Simulation summary

We ran SOGGA11 on SrYLuF₈ in #15 (remark: doubtful: it includes the strain energy of another functional's geometry) and found that its energy difference ΔE with respect to the C2 ordered configuration is -0.038 meV/atom.

When MgCdZnSe₂S in #1 (P1 order with 56% unlike pairs) is calculated with PBE0-1/3 (remark: doubtful: it includes the strain energy of another functional's geometry), the energy difference ΔE with respect to the C2 ordered configuration is 0.102 meV/atom.

We ran hybrid DFT (HSE06) on Be₂Ge₂PSbAs₂ in #6 (P1 order with 50% unlike pairs) (remark: doubtful: it includes the strain energy of another functional's geometry) and found that its energy difference ΔE with respect to the C2 ordered configuration is 65.29 meV/atom.

We ran DFT (r2SCAN) on HgZn₂Cd₂STe₄ in #1 (P1 order with 50% unlike pairs) and found that its energy difference ΔE with respect to the C2 ordered configuration is 12.10 meV/atom.

When Mg2Ge2P3As in Amm2 (P1 order with 50% unlike pairs) is calculated with r2SCAN+SOC (remark: doubtful: it includes the strain energy of another functional's geometry), the energy difference ΔE with respect to the C2 ordered configuration is 125.0 meV/atom.

When Hf₄TeSe₃ in #9 (Cc order with 50% unlike pairs) is calculated with DFT (r2SCAN), the energy difference ΔE with respect to the C2 ordered configuration is -3.520 meV/atom.

When Cu₂CdSnS₂Se₂ in #1 (P1 order with 50% unlike pairs) is calculated with DFT (r2SCAN), the energy difference ΔE with respect to the C2 ordered configuration is 16.33 meV/atom.

We ran hybrid DFT (HSE06) on NbWCu2Al4 in C222 (C222 order) (remark: doubtful: it includes the strain energy of another functional's geometry) and found that its energy difference ΔE with respect to the C2 ordered configuration is -1.057 meV/atom.

When Li2PbSnS2Se2 in P-421m is calculated with hybrid DFT (HSE06), the energy difference ΔE with respect to the C2 ordered configuration is -8.877 meV/atom.

When Hg₂Sn₂AsSb₃ in #38 is calculated with PBEsol+D3(BJ) (remark: doubtful: it includes the strain energy of another functional's geometry), the energy difference ΔE with respect to the C2 ordered configuration is 34.28 meV/atom.

We ran rev-vdW-DF2 on As2SO2 in P1 (P1 order with 56% unlike pairs) and found that its energy difference ΔE with respect to the C2 ordered configuration is -20.62 meV/atom.

When Cd₃ZnTe₂Se₂ in #42 (P1 order with 67% unlike pairs) is calculated with DFT (PBEsol), the energy difference ΔE with respect to the C2 ordered configuration is 7.580 meV/atom.

When B₅P₂AsSb₂ in #1 (P1 order with 67% unlike pairs) is calculated with MACE-MPA-0 (machine-learned potential), the energy difference ΔE with respect to the C2 ordered configuration is 4.475 meV/atom.

We ran hybrid DFT (HSE06) on ZrTiN₂ in #12 (remark: doubtful: it includes the strain energy of another functional's geometry) and found that its energy difference ΔE with respect to the C2 ordered configuration is -12.07 meV/atom.

When YScN₂ in #166 is calculated with DFT-LDA, the energy difference ΔE with respect to the C2 ordered configuration is -9.626 meV/atom.

We ran hybrid DFT (HSE06) on Ag2Al2STe3 in P1 (P1 order with 42% unlike pairs) and found that its energy difference ΔE with respect to the C2 ordered configuration is 7.613 meV/atom.

When Mg₂Sn₂PAs₃ in #9 is calculated with DFT (r2SCAN), the energy difference ΔE with respect to the C2 ordered configuration is 36.59 meV/atom.

We ran hybrid DFT (HSE06) on Li2Al2SeS3 in Fmm2 (P1 order with 67% unlike pairs) and found that its energy difference ΔE with respect to the C2 ordered configuration is 22.76 meV/atom.

We ran optB88-vdW on CoAlCl6 in C2/m and found that its energy difference ΔE with respect to the C2 ordered configuration is -0.797 meV/atom.

When La₄PdPt₃Si₄ in #1 (Cm order) is calculated with PET-OMat-S (machine-learned potential), the energy difference ΔE with respect to the C2 ordered configuration is 0.046 meV/atom.

When KAlSeS in P-1 (P-1 order with 71% unlike pairs) is calculated with DFT (PBEsol), the energy difference ΔE with respect to the C2 ordered configuration is -0.641 meV/atom.

When Ga2Al2PSb3 in P1 (P1 order with 50% unlike pairs) is calculated with PET-OMAD-S+D3(BJ) (machine-learned potential), the energy difference ΔE with respect to the C2 ordered configuration is -0.079 meV/atom.

When Zn₂Cd₂S₂SeTe in #39 is calculated with LAK (remark: doubtful: it includes the strain energy of another functional's geometry), the energy difference ΔE with respect to the C2 ordered configuration is 8.141 meV/atom.

We ran r2SCAN+rVV10 on Be₂Si₂P₃As in #1 (P1 order with 58% unlike pairs) (remark: doubtful: it includes the strain energy of another functional's geometry) and found that its energy difference ΔE with respect to the C2 ordered configuration is 42.16 meV/atom.

We ran r2SCAN+rVV10 on YInCl₆ in #15 and found that its energy difference ΔE with respect to the C2 ordered configuration is -5.587 meV/atom.

When SrAu₂GeS₂Se₂ in #18 (P21212 order with 54% unlike pairs) is calculated with SevenNet-0 (machine-learned potential) (remark: doubtful: the cells may differ in a second way, such as a distortion that only some of them made, so their differences needn't come from the stated change), the energy difference ΔE with respect to the C2 ordered configuration is -4.237 meV/atom.

When Zn₂Si₂PSb₂As in #1 (P1 order with 67% unlike pairs) is calculated with DFT (PBEsol), the energy difference ΔE with respect to the C2 ordered configuration is -26.14 meV/atom.

When CuP₂MoSe₆ in #12 is calculated with PET-OMat-S (machine-learned potential) (remark: doubtful: it includes the strain energy of another functional's geometry), the energy difference ΔE with respect to the C2 ordered configuration is -0.803 meV/atom.

When Mg2Cd2TeSe3 in Fmm2 is calculated with hybrid DFT (HSE06), the energy difference ΔE with respect to the C2 ordered configuration is 0.724 meV/atom.

We ran TPSS on Hf₃TaSiGe in #39 (remark: doubtful: it includes the strain energy of another functional's geometry) and found that its energy difference ΔE with respect to the C2 ordered configuration is -2.888 meV/atom.

We ran LAK on GaAlBAs₂P in #1 (P1 order with 56% unlike pairs) (remark: doubtful: it includes the strain energy of another functional's geometry) and found that its energy difference ΔE with respect to the C2 ordered configuration is -0.395 meV/atom.

We ran DFT-LDA on La₂Co₂PbGe₃Si₂ in #46 (remark: doubtful: it includes the strain energy of another functional's geometry) and found that its energy difference ΔE with respect to the C2 ordered configuration is -4.489 meV/atom.